Calculated properties

GGA-PBEsol run on monoclinic Mo4NbP6Ta (Cm, No. 8), -4.5% biaxial (100) strain at constant perpendicular cell length finished: energy relative to the unstrained cell = 116.8 meV/atom, mean in-plane stress, positive in tension = -31.58 GPa
LAK run on rhombohedral magnesium germanium nitride (R3m, No. 160) finished: volume = 12.2 Å³/atom
DFT-LDA run on wurtzite cadmium sulfide (P6_3mc, No. 186) finished: calculated band gap = 0.94 eV; vs experiment: band gap = 2.4 eV (295 K)
GGA-PBE run on B2NP, nanosheet, uniaxial ε = +0.8% along the shortest lattice translation finished: lattice constant a = 2.856 Å, lattice constant b = 5.044 Å, mean distance to the nearest neighbour = 1.567 Å, height between the outermost atoms = 0.000 Å, shortest distance from N to its first shell of neighbours = 1.457 Å, longest distance from N to its first shell of neighbours = 1.566 Å
vdW-DF2 run on orthorhombic MgO3Zn2 (Imm2, No. 44), under uniaxial strain of +1.2% in the [001] direction finished: volume = 13.0 Å³/atom
GGA-PBE run on rhombohedral B2CaO6Pt (R-3, No. 148), +1.5% biaxial (10-10) strain at constant perpendicular cell length finished: energy relative to the unstrained cell = 3.610 meV/atom, mean in-plane stress, positive in tension = 3.886 GPa
PET-OMAD-S (machine-learned potential) run on monoclinic Cd2MgTe4Zn (Pm, No. 6) (remark: without LO-TO splitting) finished: top optical phonon = 256 cm-1
GW (G0W0@PBE) run on tetragonal cesium dibromochloride (P4/mmm, No. 123) (remark: doubtful: the step to a band edge, which was taken from another method's bands, may not hold here) finished: calculated smallest direct gap = 3.707 eV
GGA-PBE run on orthorhombic AlMn2Sn2 (Cmce, No. 64) finished: lattice constant a = 5.616 Å, lattice constant b = 18.46 Å, lattice constant c = 6.634 Å
GGA-PBEsol run on tetragonal sodium tetrafluoroaurate (I4/mcm, No. 140) (remark: doubtful) finished: hole mass (harmonic mean over directions) = 2.180 m_e
MACE-MPA-0 (machine-learned potential) run on corundum vanadium sesquioxide, -3% biaxial (10-10) strain at constant perpendicular cell length finished: energy relative to the unstrained cell = 26.22 meV/atom, mean in-plane stress, positive in tension = -14.28 GPa
PBE0@PBE run on trigonal Mg2O3Zn (P-3m1, No. 164), +2% (0001) biaxial strain finished: calculated band gap = 4.69 eV
DFT-LDA run on monoclinic ClCu4I3 (Cm, No. 8) finished: calculated band gap = 0.71 eV
DFT-LDA run on NiAs-type manganese telluride, -3% (0001) biaxial strain finished: mean Fermi velocity = 3.339 10⁵ m/s, largest spin moment on one atom = 3.979 μB; vs experiment: unstrained MnTe (NiAs type, P63/mmc): ordered moment = 5 μB (for Mn)
DFT-LDA run on trigonal Al10TaW (P312, No. 149) (remark: doubtful) finished: density of states within about 0.4 eV of the Fermi level = 0.292 states/eV per atom
HSE06@PBE run on monoclinic Al6As3PSb2 (Cm, No. 8) finished: calculated smallest direct gap = 1.621 eV
DFT-LDA run on 1T-SnSe2 (P-3m1), -0.5% biaxial strain in the (0001) plane finished: energy relative to the unstrained cell = 0.457 meV/atom, mean in-plane stress, positive in tension = -0.599 GPa
SCAN run on tetragonal N2TiZr (P4/mmm, No. 123) finished: calculated band gap = 0.00 eV
PBE+D3(BJ) run on MoSTe (R3m), -1.5% biaxial strain in the (0001) plane finished: calculated smallest direct gap = 1.151 eV
GGA-PBE run on BiIn3PAs3 (Amm2), on the lattice of TlIn3PAs3 finished: mean distance to the nearest neighbour = 2.641 Å, mean distance from the Bi site to its 4 nearest neighbours = 2.803 Å
GGA-PBEsol run on monoclinic sodium hydroxide (P2_1/m, No. 11), +2.25% (010) biaxial strain finished: lowest optical phonon at the zone centre (negative if imaginary) = -333.5 cm⁻¹, mean electronic relative permittivity = 2.421, long-wavelength refractive index (mean over directions) = 1.556; vs experiment: unstrained NaOH (orthorhombic, Cmcm): refractive index = 1.457 (at 589 nm, least principal value)
GGA-PBEsol run on ThPt2Si2 (I4/mmm), -2.4% biaxial strain in the (100) plane finished: lowest optical phonon at the zone centre (negative if imaginary) = 39.73 cm⁻¹
GGA-PBEsol run on tetragonal Ba2O6TiZr (P4/mmm, No. 123) finished: mean electron mass = 0.58 m_e
GGA-PBE run on orthorhombic HfS8Zr3 (Amm2, No. 38) finished: density = 4.732 g/cm³, mean distance to the nearest neighbour = 2.546 Å, lattice constant a = 4.412 Å, lattice constant b = 8.799 Å, lattice constant c = 12.81 Å, mean distance from the S site to its 2 nearest neighbours = 2.548 Å